Simulation summary

crystal  space group  case  functional  longest distance from Co to its first shell of neighbours [Å]  mean transverse strain [%]
orthorhombic CoIr4Ru3  Amm2, No. 38  uniaxially strained by +3% along [100]  r²SCAN  2.686  -0.829